compound & case & functional & remark & energy change on desorption [eV] \\
\hline
otherwise clean InAs(110) surface & reaction C2H5* → C2H5(g) (desorption of a radical) at a surface In atom, next to an unterminated As atom, 1.57 nm² supercell & RPBE//r2SCAN+rVV10 & not checked against measurements & 0.49 \\